DFT results

Task: estimate the PBEsol ΔSCF on r2SCAN+rVV10 geometries result for a surface O atom (bonded to 3 Hf, and to Hf of the adsorbate; 1.3 Å below the adsorbate-free surface's top heavy atom) beside the adsorbed product of the step O-Hf(NEt2)3* + H2O → O-Hf(NEt2)2(OH)* + HNEt2 (earlier: Hf(NEt2)4 binds at O-H and loses NEt2 as HNEt2) on hydroxyl-covered monoclinic HfO₂(-111) with OH densities of 2.3 nm⁻² (terminal) and 2.3 nm⁻² (bridging) (θ = 0.76 nm⁻²) (remark: its lab check passed, but had no case like this; the product may have lower forms).
Answer: O 1s binding energy (referenced to the vacuum level of the adsorbate-free surface, calibrated to one measured line) 535.21 eV and XPS chemical shift of O 1s from the substrate component -0.14 eV

Q: What does rev-vdW-DF2//r2SCAN+rVV10 give for the etch step *WCl + *Cl → WCl2(g) (the W is an adatom, and takes Cl from the terrace) on W(110) with 0.9 Cl per nm² on its terrace (1.13 nm² cell) (remark: not checked against measurements; a higher saddle may lie on the way; the open-shell product is less sure)?
A: The overall barrier including desorption (largest rise from any state to a later one) is 7.06 eV.

Task: estimate the scalar-relativistic ωB97M-V result for a two-atom system of uncharged O and Cl in free space (lowest-energy electronic solution found, head-on encounter, energy as E_CM) (remark: not checked against measurements).
Answer: minimum internuclear distance at a collision energy of 1000 eV 0.3365 Å and minimum internuclear distance at a collision energy of 3000 eV 0.2049 Å

Q: What does CCSD(T)//ωB97X-D3(BJ) give for the gas-phase ion-pair formation e⁻ + H2NO → NH2⁺ + O⁻ + e⁻ (remark: not checked against measurements)?
A: The thermochemical onset at 0 K is 13.43 eV.

Q: What does ωB97M-V/SMD//B3LYP-D4 with 12 explicit outer waters give for the aqueous ligand substitution [Ga(H₂O)₆]³⁺ + C₂H₇NO → [Ga(C₂H₇NO)(H₂O)₄]³⁺ + 2 H₂O (ligand, in any protonation state: ethanolamine) (remark: this method missed its lab check; the method's mean absolute error on like measurements is 1.8 log units)?
A: The common logarithm of the equilibrium binding constant at 25 °C is 7.5 and the standard free energy of reaction (ΔG°_r, 25 °C) is -43.1 kJ mol⁻¹.

Task: estimate the DFT-PBEsol result for Y,Sc-codoped polar orthorhombic (Pca2_1) Hf₀.₅Zr₀.₅O₂ with Y on 3.12% and Sc on 3.12% of the cation sites and compensating vacancies on 1.56% of the O sites (zero external stress, single Hf₁₅Zr₁₅YScO₆₃ SQS cell, concerted ferroelectric switching via tetragonal geometry) (remark: not checked against measurements).
Answer: ferroelectric switching barrier 45.1 meV per formula unit, energy offset of the reversed-polarization state from the starting state, without dopant migration 9.3 meV per formula unit and spontaneous polarization P_s (half the switched charge along c) 50.3 μC/cm²

Q: What does DFT-r2SCAN give for an O atom (bonded to 3 In and 1 Zn; 3.26 Å from the defect) at an O vacancy holding one H (charge +1; as H on metal; the missing O was bonded to 4 In; nearest metals In at 2.1 Å, In at 2.2 Å, In at 2.6 Å, In at 3.0 Å and In at 3.5 Å) in amorphous In-Zn oxide (In:Zn = 2:1) (remark: not checked against measurements; a learned potential made the glass; without the cell's charged background, about 0.2 eV higher per unit of positive charge; with the core hole its sign may differ)?
A: The O 1s binding energy shift in the initial-state approximation, relative to the O mean in the pristine film is 0.03 eV and the O 1s binding energy shift without final-state effects, relative to the same atom in the absence of the defect is -0.05 eV.

Q: What does PBEsol ΔSCF on r2SCAN geometries give for N_O-V_O in cubic O₃Y₂ (Ia-3, #206) (charge +1, atom: O with 4 Y at 2.23 to 2.40 Å, 2.8 Å from the defect) (remark: such values missed their lab check)?
A: The O 1s XPS chemical shift relative to the defect-free host is 0.48 eV.

Q: What does DFT-r2SCAN give for an O atom (bonded to 2 In and 1 Ga at 1.84 to 2.22 Å) in a-InGaZnO₄ obtained at a quenching rate of 270 K ps⁻¹ (pristine, quenched model 6) (remark: such values missed their lab check; a learned potential made the glass)?
A: The NQCC C_Q for ¹⁷O is 6.02 MHz and the electric-field-gradient (EFG) asymmetry η is 0.45.

Task: estimate the r2SCAN+rVV10//rev-vdW-DF2 result for solid Rh(C6H4F3)(PMe3)(C2H4) (C6H4F3 has SMILES FC(F)(F)[c-]1cccc1) (molecular crystal of Pbca symmetry, primitive cell containing 8 formula units) (remark: the same calculation in rev-vdW-DF2 missed its lab check on differences between like compounds).
Answer: magnitude of the static lattice energy (vibrations neglected) 114.9 kJ mol⁻¹ and sublimation enthalpy at 298 K, estimated as the static lattice energy magnitude minus 2RT 110.0 kJ mol⁻¹

Q: What does DFT-r2SCAN give for Cu (Fm-3m, #225) (under [210] uniaxial tensile stress)?
A: The transverse strain ε_⊥ orthogonal to [001] and the load under an applied tensile strain of 10% is 3.0 %.

Q: What does r2SCAN-D4//ωB97X-D3(BJ) give for the gas-phase oxidative addition IrCp(CO) + H2O → IrHCp(OH)(CO) (remark: the same calculation in ωB97M-V missed its lab check on transition metals' reaction enthalpies; strong spin-orbit coupling is left out)?
A: The molar reaction enthalpy Δ_rH at T = 298 K is -129.5 kJ mol⁻¹.

Q: What does transition-state theory on ωB97M-V//r2SCAN+rVV10 give for the reaction N-H* + HfCp2Me2 → N-Hf(C5H5)Me2* + CpH (HfCp2Me2 = bis(cyclopentadienyl)dimethylhafnium) on a-Si₃N₄ with 4.3 NH₂/nm² and 4.3 NH/nm² (1.16 nm² surface unit cell, gas-phase pressure of 10 Pa) (remark: r2SCAN+rVV10 missed its lab check on sticking probabilities; an approximate top, which may be no true saddle; its edge-sharing tetrahedra may be unusually reactive; one patch of a glass that a learned potential made; the slab has a lower form; with estimated vibrations)?
A: The log10 of the first-order rate constant for reaction of the adsorbed species, in s⁻¹, at 250 °C is -8.3.

Task: estimate the DFT (LDA) result for a 5-layer stack of MoS2 in AbA BcB CaC BcB CbC stacking (site letters run upward through the stack, cations lowercase and anions uppercase) (remark: not checked against measurements; the LDA lacks long-range dispersion).
Answer: per-interface interlayer cohesive energy 12.66 meV/Å^2

Task: estimate the HSE06 ΔSCF on r2SCAN+rVV10 geometries result for an N atom (in C6H19N2Si, which has no bond to the surface; bonded to 2 C and Si) of reacted SiMe2(NMe2)2 (turned into C6H19N2Si (with H from the slab, with no bond to the surface)) on hydroxylated anatase TiO₂(001) surface (4.7 terminal OH/nm²) (θ = 0.78 nm⁻²) (remark: its lab check passed, but had no case like this; the real surface's full reconstruction is left out; other products may be lower).
Answer: N 1s binding energy (referenced to the vacuum level of the adsorbate-free surface, calibrated to one measured line) 404.74 eV

Q: What does RPBE give for tetragonal MoSi₂?
A: The ΔV/V relative to rev-vdW-DF2, relaxed cells is 1.5 %.

Q: What does PBEsol on r2SCAN geometries give for Mg on Al's site at the top of the slip by 1/6[11-2] on (111) in Al (Fm-3m, #225) (remark: not checked against measurements)?
A: The segregation energy at the site closest to the fault plane (negative = bound) is -0.032 eV.

Task: estimate the r2SCAN+rVV10 result for In single atom on pristine 1T-phase HfS₂ monolayer, free-standing (at the site where it adsorbs) (remark: the spin state depends on the k-mesh).
Answer: local magnetic moment on the In atom from Hirshfeld partitioning 0.00 μB and total spin magnetic moment 1 μB

Q: What does RPBE//rev-vdW-DF2 give for the reaction ScCp3* → Sc(cyclo[CCHCHCHCH])Cp2* + H* on Al/Sc-terminated Al3Sc(111) (remark: this method puts whole depositions too far uphill; the surface itself rearranges)?
A: The reaction energy for separately adsorbed reactants and products is -0.02 eV.

Task: estimate the PBE0-D3(BJ)//ωB97X-D3(BJ) result for TaCl₃(NH₂)(g) dissociating to TaCl₃(g) and NH₂(g) (remark: not checked against measurements; a ground state's spin is unsure).
Answer: dissociation energy at 0 K 4.08 eV

Q: What does ωB97M-V/SMD//B3LYP-D4 give for the first transition state in the aqueous oxidation of the Si-H bond of Si(GeH3)(SiH3)(OH)-H (a cluster model of SiGe) by HO2⁻ (3 further explicit waters, etchant at 1 mol/L, multistep oxidation; at this point: Si-O forms)?
A: The WBI of the Si–H bond to the leaving group is 0.84, the charge of the central Si in Knizia's intrinsic atomic orbital scheme is 0.76 e, the IAO charge on the leaving H is -0.22 e and the Wiberg bond index (WBI) for the incipient Si–O bond is 0.19.

Task: estimate the PBEsol ΔSCF on HSE06 geometries result for a Si atom (bonded to 1 O at 1.64 Å, 2 N at 1.71 to 1.76 Å and 1 Si at 2.40 Å; bonded to the added O; 0.5 Å into the amorphous Si3N4 from the interface) at an N dangling bond (backed by two Si) with O in place of the N (charge 0; 0.6 Å into the amorphous Si3N4 from the interface) in a stack of Si3N4 on Si(001) (remark: atoms' shifts narrowly missed their lab check; one small model of the interface; the frozen core made Si's shifts 12% too large in test molecules; includes this model's interface dipole).
Answer: Si 2p core-level binding-energy shift ΔE_B from the average peak position inside the pristine silicon 1.67 eV, ΔE_init(Si 2p) relative to the mean binding energy inside the defect-free Si 0.77 eV and final-state shift ΔE_FS(Si 2p) from the mean line inside defect-free Si 0.90 eV

Q: What does RPBE ΔSCF on r2SCAN+rVV10 geometries give for an O atom (bonded to C; one of 2 alike) of intact adsorbed CoCp(CO)2 on clean NiAl(110) (θ = 1.08 nm⁻²) (remark: its lab check passed, but had no case like this)?
A: The E_B(O 1s) (E_F = 0, calibrated to one experimental line) is 531.26 eV.

Task: estimate the transition-state theory on r2SCAN+rVV10 result for the reaction MoCl5 → MoCl4* + Cl* at a full inhibitor layer of 3-hexyne (bound by hexyne → C6H9* + ½ H2; 3.4 per nm²) on bare Co(0001) (1.47 nm² cell, gas at 10 Pa) (remark: not checked against measurements; a product has no bond to the surface, and might desorb; each molecule is taken to wait as the bound ion; from a constrained structure, not a true saddle; the adsorbed precursor is ionized, so this holds only at about one per cell; the product can fall back, so it assumes a further step that takes 1 s; with estimated vibrations).
Answer: log10 of the site-normalized net reaction rate in s⁻¹ at 250 °C, with competing channels neglected 0.5, log10 of the site-normalized net reaction rate in s⁻¹ at 400 °C, with competing channels neglected -0.3 and log10 of the site-normalized net reaction rate in s⁻¹ at 550 °C, with competing channels neglected -2.6

Task: estimate the RPBE result for NH₂ on H-covered Ru(0001) (θ_H = 1 ML, fcc hollows) (coverage 0.99 per nm², reacted: NH3 (with H from the surface, on Ru)) (remark: not checked against measurements; other products may be lower).
Answer: reactive adsorption energy E_ads vs. gas-phase adsorbate (more negative = stronger binding) -2.29 eV

Task: estimate the CCSD(T)//ωB97X-D3(BJ) result for the gas-phase dissociation ReO2Cl → ReO2 + Cl (remark: not checked against measurements; some of this molecule's thresholds have a large triples correction).
Answer: dissociation energy at 0 K 4.77 eV

Q: What does r2SCAN+rVV10 give for ytterbium-doped zinc blende AlN, 33.3 at.% on the cation sublattice (fully relaxed, single Al₃₂Yb₁₆N₄₈ SQS)?
A: The unit-cell volume per cation site is 24.61 Å3.

Q: What does scalar-relativistic PBE0 give for a two-atom system of uncharged Ru and Os in free space (lowest electronic state found, relative to the separated-atom limit) (remark: not checked against measurements; lacks spin-orbit coupling, which matters here)?
A: The interaction energy at a separation of 1.8 Å is -0.895 eV and the interaction energy at a separation of 2 Å is -2.220 eV.

Task: estimate the RPBE//rev-vdW-DF2 result for the elementary step CHCHCC* → CCHCC* + H* at the Al/Co-terminated (110) surface of CoAl.
Answer: E_a from the adsorbed reactant 0.63 eV

Q: What does HISS give for an O vacancy with added NH near the a-HfO₂/a-In₂O₃ interface (z = 1.3 Å into amorphous In₂O₃, with z = 0 at interface 1) (remark: one site in one model; shallow levels aren't counted; the passivant doesn't stay bonded at the defect; includes a wider rearrangement of the stack)?
A: The lowest-formation-energy charge state with the Fermi level at the valence band edge of amorphous In₂O₃ is 4 e and the q at E_F = E_CBM of amorphous In₂O₃ is 0.00 e.

Q: What does r2SCAN + spin-orbit coupling + Boltzmann transport with a constant relaxation time give for CaIn₄Pd (Cmcm, #63) (structure optimized with r2SCAN, axes chosen so that b > c > a) (remark: the same calculation in r2SCAN missed its lab check on Hall coefficients for a constant mean free path)?
A: The ordinary R_H at 295 K (H ∥ a, low-field limit, negative if electron-like) is 0.018 ×10⁻¹⁰ m³/C, the ordinary low-field Hall coefficient R_H for B ∥ b at 295 K (negative for electrons) is -0.003 ×10⁻¹⁰ m³/C, the ordinary weak-field Hall coefficient at 295 K with the field along the c axis (negative for electron-like carriers) is 2.05 ×10⁻¹⁰ m³/C and the direction-averaged ordinary low-field Hall coefficient R_H at 295 K (negative for electrons) is 0.690 ×10⁻¹⁰ m³/C.

Q: What does r2SCAN+rVV10//rev-vdW-DF2 give for the reaction SiCl2CH2CHCH2* → SiClCH2CHCH2* + Cl* on Si-terminated IrSi(011) (axes b < a < c) (remark: not checked against measurements)?
A: The reaction energy for separately adsorbed reactants and products is -0.73 eV.